formula  symmetry  method  ΔH_f [eV/atom]
CaRh3InGe  P-6m2  HSE06  -0.7
AgAuBi2O4  C2/m  r²SCAN  -0.8